Simulation summary

When the band of the bend of CH bonded to two C and Hf (mixed with the C-C stretch of CH bonded to two C and Hf; the 4th highest in wavenumber of 6 such; 2 modes per cell) at the reacting site before the step O-H* + (O)2Hf(C5H5)(NMe2)* → (O)3Hf(C5H5)* + HNMe2 (earlier: HfCp(NMe2)3 binds at O-H and loses NMe2 as HNMe2, then the grafted group loses NMe2 as HNMe2 to another O-H) on amorphous SiO2 slab bearing 4.1 OH per square nanometer of surface (simulation cell of 1.5 nm²) is calculated with r2SCAN+rVV10 (remark: one small patch, and a learned potential made the glass), the assigned motion's contribution to the vibrational band is 45 %.